| compound | symmetry | experiment | functional | enthalpy of formation [eV per atom] |
|---|---|---|---|---|
| BiBrHgS2 | C2/m, no. 12 | - | r2SCAN | -0.44 |
| K2NaO10Sc3Zr2 | Cm, no. 8 | - | r2SCAN+rVV10 | -3.29 |
| Br2V | P-3m1, no. 164 | formation enthalpy -347.5 kJ/mol (298 K) | HSE06+D3 | -1.44 |
| Ba2Se3Tl2 | R-3m, no. 166 | - | r2SCAN+rVV10 | -1.55 |
| Ge2Mn5Si | Cmcm, no. 63 | - | r2SCAN | -0.25 |
| AlBe2CuSe4 | Pmn21, no. 31 | - | HSE06 | -0.85 |
| I5InSn2 | I4/mcm, no. 140 | - | r2SCAN+rVV10 | -0.51 |
| Fe7Pd5 | P4/mmm, no. 123 | - | r2SCAN | -0.09 |
| AlCrLi2S4 | P2/c, no. 13 | - | PBE | -1.13 |
| LiH | I-43d | LiH (fcc, Fm-3m): formation enthalpy -90.5 kJ/mol | PBE | -0.31 |
| CoLaNi4 | P6/mmm, no. 191 | CoLaNi4 (CaCu5 type, P6/mmm): formation enthalpy -147.3 kJ/mol (298 K) | r2SCAN | -0.14 |
| F2O4V3 | Pmn21, no. 31 | - | r2SCAN+U | -2.71 |
| K2Co(SeO3)2 | R-3m | - | r2SCAN+U | -1.46 |
| ordered BaHf0.5Ti0.5O3 | P4mm, no. 99 | - | r2SCAN | -3.53 |
| IrLi | P-6m2, no. 187 | - | r2SCAN | -0.26 |
| AlLiSe4Zn2 | I-42m, no. 121 | - | r2SCAN+rVV10 | -1.03 |